First-principles data

1. YFe5CoNi3Si4 (space group Ima2): DFT-r2SCAN theoretical band gap Eg 0.00 eV
2. Li24Zr6O19(O2)5 (space group Cm): DFT-HSE06 theoretical band gap Eg 4.78 eV